Hf6In5Sb(010) surface (Cmmm, orthorhombic), 19.8 Å thick film by HSE06 (remark: doubtful: it includes the strain energy of another functional's geometry) => surface energy 1.32 J/m²
AgCu7(110) surface (P4/mmm, tetragonal), 5.5 Å thick film by PBEsol => surface energy 1.62 J/m²
SrNbIr(100) surface (P4/nmm, tetragonal), 6.8 Å thick film by PBEsol => surface energy 1.46 J/m²
Zn2SiF8(100) surface (C2/m, monoclinic), 8.7 Å thick film by PBEsol => surface energy 0.50 J/m²
MnP-type WP (Pnma), (010) surface, 6.5 Å film by PET-OMat-S (machine-learned potential) => surface energy 1.88 J/m²
SrMg2As2(11-20) surface (P-3m1, trigonal), 4.4 Å thick film by r2SCAN => surface energy 0.79 J/m²
Sc2CoAl4Ge2(100) surface (I4/mmm, tetragonal), 6.0 Å thick film by r2SCAN => surface energy 1.52 J/m²
ordered In0.5Al0.5As(11-20) surface (P3m1, trigonal), 12.4 Å thick film by PET-MAD-S 1.6 (machine-learned potential) => surface energy 0.58 J/m²
Zr2RuPd (P4/mmm), (110) surface, 4.6 Å film by HSE06 (remark: doubtful: it includes the strain energy of another functional's geometry) => surface energy 1.52 J/m²
BaMgF4(010) surface (Cmcm, orthorhombic), 7.2 Å thick film by r2SCAN+SOC => surface energy 0.33 J/m²
VMn2Co(110) surface (Fm-3m, cubic), 8.0 Å thick film by PBEsol (remark: doubtful) => surface energy 2.86 J/m²
Hf2WIrO8(010) surface (Cmm2, orthorhombic), 10.2 Å thick film by LDA (remark: doubtful: it includes the strain energy of another functional's geometry) => surface energy 1.01 J/m²